With rev-vdW-DF2, we obtain for the reaction Co(CH2CHCH2)(CO)3* → Co(CH2CHCH)(CO)3* + H* on Si-terminated CoSi2(111) precovered with 6.1 I per nm² (1.49 nm² cell) (remark: the barrier may be far too high, as the path may not begin at the reactant's lowest pose; the layer rearranges into a higher form than its reference, and a lower one may exist; the search may have missed a lower arrangement of the layer) a C–H distance in the transition state, breaking bond of 1.38 Å, a magnitude of the TS imaginary frequency with the slab atoms held fixed of 504 cm⁻¹, a q_ads(TS), net Bader charge of -0.90 e and a zero-point vibrational energy correction to the forward reaction barrier of -0.20 eV.
With r2SCAN on HSE06 geometries, we obtain for substitutional chromium on the silicon site in 3C-SiC [No. 216] (3C polytype, charge 0, spin 1, about Td symmetry, nucleus: Si with 4 C at 1.89 Å, 5.34 Å from the atom with the most spin, mean of 12 alike) a local spin population from Voronoi analysis of 0.000 electrons.
Calculations on La on Hf's site next to interstitial H in HfZrO4 [Pc] (polar orthorhombic phase, Hf and Zr in alternate (001) planes, charge -2, atom: Zr with 7 O at 2.01 to 2.29 Å and 1 H at 2.02 Å, 2.0 Å from the defect) with r2SCAN ΔSCF (remark: such values missed their lab check, which had only other elements) yield a binding-energy shift of the Zr 3d photoemission peak from its position in the defect-free material of -0.66 eV, an initial-state contribution to the Zr 3d core-level shift relative to the perfect crystal of -0.51 eV and a core-hole screening component of the zirconium 3d XPS chemical shift vs. the defect-free crystal of -0.15 eV.
With r2SCAN+rVV10, we obtain for GaMe3 adsorbed on α-cristobalite SiO2(101) with 4.9 Si-H per nm² (adsorbed as the whole molecule, 0.61 per square nanometre) an adsorbate charge state from Bader charge analysis (net charge, electron gain negative) of -0.01 e and a shift in the local vacuum level above the surface upon adsorption of 0.10 eV.
Calculations on the band of the bend of SiH bonded to Ge and two Si (2 modes per cell) at the reacting site after the step SiH2Cl* → SiH* + HCl(g) (at two bonded surface atoms (Ge-SiH2Cl and Ge-H)) on Si(110) covered with hydrogen except at the reacting site (1.3 nm² supercell) with PBEsol (remark: not checked against measurements; the product may have lower forms) yield an integrated IR absorption intensity per cell, polarised along the surface normal of 0.6 km/mol.
Calculations on a bilayer of GaSe-type Ga2SeTe (Se-Ga-Ga-Te from the bottom) on SnSe2 sliding from AbC AbbA to AbC BccB stacking (bottom-up stacking notation, uppercase anions, strained into a commensurate 1×1 cell) with optB86b-vdW (remark: not checked against measurements) yield a cell parameter a of 3.883 Å.
Calculations on a free-standing 1.1 nm thick (110) film of Ni [Fm-3m] (9 atomic layers) with RPBE on rescaled PBEsol geometries yield a N(EF) of 1.93 states/(eV atom).
Calculations on a single Fe atom adsorbed on Rh(111) with transition-state theory on r2SCAN+rVV10 with PBEsol's prefactor (remark: this method missed its lab check on barriers; the slab's magnetism may be an artefact) yield a k_hop per path along the easiest direction (T = 25 °C) of 1.5e+09 s⁻¹, a k_hop per path along the easiest direction (T = 100 °C) of 6.7e+09 s⁻¹, a k_hop per path along the easiest direction (T = 250 °C) of 3.8e+10 s⁻¹ and a k_hop per path along the easiest direction (T = 400 °C) of 9.9e+10 s⁻¹.
With rev-vdW-DF2, we obtain for (CH3)2NNH2(a) → CH3N(CH2)NH2(a) + H(a) on the Ru(0001) surface with a preadsorbed chlorine density of 5.9 atoms/nm² (1.02 nm² surface supercell) a C–H distance in the transition state, breaking bond of 1.46 Å, a magnitude of the TS imaginary frequency with the slab atoms held fixed of 859 cm⁻¹, a q_ads(TS), net Bader charge of 0.17 e and a zero-point vibrational energy correction to the forward reaction barrier of -0.13 eV.
With HSE06 on r2SCAN geometries, we obtain for an O atom (bonded to 1 Ga and 2 Zn at 1.81 to 1.91 Å) in amorphous Ga-Zn oxide (Ga:Zn = 1:1) (defect-free, quenched sample 7) (remark: such values missed their lab check; a learned potential made the glass) a ¹⁷O C_Q of 4.98 MHz.
With r2SCAN-D4/SMD//B3LYP-D4, we obtain for the aqueous cleavage of the Si-N bond of Si(OH)3-NH2 (a cluster model of silicon nitride) by HF2⁻ (2 further explicit waters, etchant at 1 mol/L, associative path) (remark: this method missed its lab check; the change with temperature is unreliable; ωB97M-V's Si-N barriers are far below those from measured etch rates) a log10 of the reaction rate per bond in 1/s from the Eyring equation at 80 °C with 1 M etchant of 7.1.
With r²SCAN, we obtain for an O atom (bonded to 1 In and 3 Zn; to 1 In and 4 Zn without the defect; 2.75 Å from the defect) at an O vacancy holding one H (charge -1; as H on metal; the missing O was bonded to 2 In and 1 Zn; nearest metals In at 1.8 Å, In at 1.9 Å, Zn at 2.2 Å, Ga at 3.3 Å and Zn at 3.5 Å) in InGaZnO4 (amorphous, quench rate = 3 K/ps) (remark: not checked against measurements; a learned potential made the glass; it may ionize in a larger cell; metals trap two of the electrons, and in HSE06 such forms are almost never as stable as charge +1; without the cell's charged background, about 0.2 eV higher per unit of positive charge; with the core hole its sign may differ) an initial-state ΔBE(O 1s) vs. the O mean in the defect-free film of -0.24 eV and an initial-state chemical shift of the O 1s XPS binding energy from the same atom's defect-free value of -0.47 eV.
Calculations on one H2 molecule in amorphous GeO2 network (guest in the most stable position of one cell, its centre 3.03 Å from the nearest atom of the empty glass, nearest guest–host pair H–O at 2.83 Å) with r2SCAN+rVV10 (remark: not checked against measurements; a learned potential made the glass) yield an E(host + dissolved gas) − E(host) − E(free gas) of -0.11 eV and a ZPE correction to the solution energy of 0.06 eV.
With r2SCAN+rVV10, we obtain for H2O2 on a-Al2O3 with 7.2 F per nm² (adsorbed as the whole molecule, 0.90 per square nanometre) (remark: one small patch, and a learned potential made the glass; the surface is metastable, as it has a lower form; a bond of the surface opens) a shortest adsorbate–surface O–Al distance of 1.96 Å, a min. d(H···F), H-bond with the adsorbed molecule's O-H as the donor of 1.71 Å, a largest change in O–H bond distance upon adsorption of 0.025 Å and a largest change in O-O bond length on adsorption of -0.011 Å.
With ωB97M-V/C-PCM//B3LYP-D4, we obtain for the oxidation of the Ge–Si bond in SiGe (modeled as a Ge(SiH3)2(OH)-SiH3 cluster) by H2O2 together with F⁻ in aqueous solution (+3 explicit H2O, [preassociated etchant] = 1 M, stepwise oxidation) (remark: this method missed its lab check; ωB97M-V's barriers for Ge and SiGe are far above those from measured etch rates) an effective activation Gibbs energy at 25 °C (maximum rise above the lowest preceding minimum, reactants included) of 58.2 kJ/mol and a decadic logarithm of the Eyring–Polanyi rate per bond in s⁻¹ at 25 °C with the pre-formed etchant complex at 1 mol dm⁻³ of 2.6.
With optB88-vdW//rev-vdW-DF2, we obtain for Ni(Me-amd)2 adsorbed on Al/Ni-terminated NiAl(110) precovered with 2.4 Me-amd per nm² (1.64 nm² cell, Me-amd: N,N'-dimethylacetamidinate) (remark: the same calculation in rev-vdW-DF2 missed its lab check on clean surfaces; an adsorbed state may be short-lived) a ΔE_ads (negative for stable adsorption) of -1.87 eV.
Calculations on Al substituting for Ru at the Σ5 (210)[001] symmetric tilt grain boundary in CsCl-type RuAl (substituting on the most compressed Ru site, one antisite atom per 1.19 nm²) with r²SCAN (remark: not checked against measurements) yield an E_seg relative to a substitutional site in bulk RuAl (negative if bound) of 0.58 eV.
With HSE06 on r2SCAN geometries, we obtain for an O atom (bonded to 3 In and 1 Ga at 1.89 to 2.41 Å) in amorphous In-Ga oxide (In:Ga = 2:1) (defect-free, quenched sample 3) (remark: such values missed their lab check; a learned potential made the glass) a ¹⁷O C_Q of 2.94 MHz.
With RPBE on rescaled r2SCAN geometries, we obtain for a bromine interstitial in cubic Mo3Si [No. 223] (energetically preferred site, Br surrounded by 1 Si and 3 Mo, off-site Si host atoms, with respect to the isolated Br2 molecule) (remark: not checked against measurements; the small cell strains the interstitial, raising its energy) an energy of solution ΔE_sol (ZPE not included) of 9.77 eV and an impurity solution energy after r2SCAN zero-point correction of 9.81 eV.
Calculations on the etch step (*P)2(*PBr)InBr → the surface without it + InBr(g) (InBr leaving; once the site has reacted with 1 Br2) on bare InP(110) (1.47 nm² cell) with r2SCAN+rVV10 (remark: not checked against measurements) yield a ΔE to the separated products of 2.83 eV.
With HSE06 ΔSCF on r2SCAN+rVV10 geometries, we obtain for a Si atom (in a molecule with no bond to the surface; bonded to H and 3 N) of intact adsorbed SiH(NMe2)3 on NH2- and NH-covered beta-phase Si3N4(0001) (6.0 and 6.0 per nm², respectively) (at a coverage of 0.67/nm²) (remark: its lab check passed, but had no case like this) a Si 2p3/2 core ionization energy (relative to the vacuum level of the surface with no adsorbate, calibrated using one experimental peak) of 105.76 eV and a ΔEB(Si 2p3/2) relative to the substrate line of 1.09 eV.
Calculations on Nb on Zr's site next to interstitial F in monoclinic ZrO2 [P21/c] (charge 0, atom: O with 1 Nb at 1.92 Å and 2 Zr at 2.16 to 2.24 Å, 1.9 Å from the defect) with r²SCAN yield an O Bader charge q (ground state) of -1.23 e and a Δq_Bader(O) relative to the pristine bulk of 0.07 e.
Calculations on the reaction AlHF* → AlF* + H* on Pt(111) with non-spin-polarized r2SCAN+rVV10//rev-vdW-DF2 (remark: the same calculation in rev-vdW-DF2 missed its lab check; these minima needn't be the lowest) yield an activation barrier of the forward step, referenced to the local minimum just before the saddle point of 0.074 eV and a reverse activation barrier from the local minimum immediately after the transition state of 1.590 eV.
Calculations on a Ga atom (bonded to 5 O at 1.89 to 2.07 Å) in gallium zinc oxide (amorphous, 2 Ga per 1 Zn) (pristine structure from quench run 5) with HSE06 on r2SCAN geometries (remark: such values missed their lab check; a learned potential made the glass) yield a NQCC C_Q for Ga-71 of 9.3 MHz.
With r²SCAN, we obtain for the F-43m ZnTe host with phosphorus incorporated at 1.56% of the tellurium lattice positions (2.8×10²⁰ cm⁻³) (neutral dopants in a periodic supercell, lattice constants fixed at the undoped r2SCAN+rVV10 values, without SOC) (remark: not checked against measurements) an energy of the VBM above the Fermi level for the undoped host at the same hole concentration, assuming rigid bands of 0.102 eV and a D(EF) for rigid bands of the pure host at matched hole density of 4.2e+21 per eV per cm³.
Calculations on the reaction Mo(PhEt)2* + O* → Mo(cyclo[C(CHCH3)CHCHCHCHCH])(PhEt)* + OH* on Mo(111) (PhEt: ethylbenzene) with rev-vdW-DF2 (remark: this method puts whole depositions too far uphill; an adsorbate's ring lies on the surface, and has nearly left its metal) yield a ΔE_rxn (species adsorbed separately) of -2.72 eV.
Calculations on gaseous Se(SiH3)Cl (name: chloro(silyl)selenium) with G0W0@ωB97X-D3(BJ)//ωB97X-D3(BJ) yield an IE of occupied level 7, numbered from the top with degenerate levels merged of 14.0 eV and an IE of occupied level 8, numbered from the top with degenerate levels merged of 18.2 eV.
With r2SCAN+rVV10, we obtain for the reaction P=O + H2 → P(H)-OH of one molecule with one P=O bond in borophosphosilicate glass with three B and two P to 14 Si (modelled as Si28B6P4O75) (at one 1.46 Å bond picked for a low transition state, with the attacked P bonded to O at 1.46, O at 1.56, O at 1.57 and O at 1.58 Å, and the double bond's O to 1 P) (remark: the glass is a bond-switching model) a change in zero-point energy on forming the prereaction complex from the gas-phase molecule and the empty glass of 0.14 eV and a ZPVE contribution to the reaction energy ΔEr (w.r.t. the gas-phase reactant and guest-free glass) of 0.32 eV.
Calculations on the reaction SiCl4* → SiCl3* + Cl* on Si-terminated NiSi2(111) precovered with 15.6 Ni per nm² (1.15 nm² cell) with harmonic transition-state theory on r2SCAN+rVV10//rev-vdW-DF2 (remark: the same calculation in rev-vdW-DF2 missed its lab check on clean surfaces' barriers; DFT didn't follow the whole path) yield a 200 °C forward rate constant, log10(k/s⁻¹) of 7.8, a 300 °C forward rate constant, log10(k/s⁻¹) of 8.7, a 400 °C forward rate constant, log10(k/s⁻¹) of 9.3, a base-10 logarithm of the per-site reverse rate constant in s⁻¹ at 300 °C and unit coverages of -0.2 and a base-10 logarithm of the reactive sticking coefficient at 300 °C of 0.0.
With PBEsol, we obtain for a single C adatom on clean InAs(110) (remark: the same calculation in r2SCAN+rVV10 missed its lab check on barriers; the adatom is metastable, as it's lower once it enters or rearranges the surface; it may sink or react before it hops; assumes that the spin changes freely along the path) a lowest hopping diffusion barrier of 0.947 eV and a ΔE_hop, second easiest direction of 1.822 eV.
With binary-encounter-Bethe (BEB) theory on G0W0 levels//ωB97X-D3(BJ), we obtain for gaseous ZnEt2(thf) (name: diethyl(tetrahydrofuran)zinc) (remark: not checked against measurements) a total electron-impact ionization cross section at 10 eV of 0.408 Å², a total electron-impact ionization cross section at 12 eV of 1.17 Å², a total electron-impact ionization cross section at 15 eV of 4.00 Å², a total electron-impact ionization cross section at 20 eV of 9.80 Å², a total electron-impact ionization cross section at 30 eV of 18.6 Å² and a total electron-impact ionization cross section at 50 eV of 26.1 Å².
With r2SCAN on r2SCAN+rVV10 geometries, we obtain for a C atom (in C2H5Zn; bonded to 3 H and C) of the adsorbed product of the step S-H* + ZnEt2 → S-ZnEt* + C2H6 on SH- and H-passivated Ge(100)-2×1 (one of each per dimer, SH lining one side of the row and H the other) (at a coverage of 0.78/nm²) (remark: the product may have lower forms) a ground-state QTAIM charge of C of 0.10 e, a QTAIM charge of C in the presence of the core hole, including the hole's charge of -1.06 e and an adsorbate Bader electron gain in the core-hole state (overstates charge transfer) of 0.15.